Simulation summary

| Compound | Space group | System | Theory | Remark | Hole eff. mass (directional harmonic avg.) [m_e] |
|---|---|---|---|---|---|
| Na3TeF | Pm-3m | +0.5% biaxial strain in the (001) plane | DFT (PBEsol) | doubtful | 0.774 |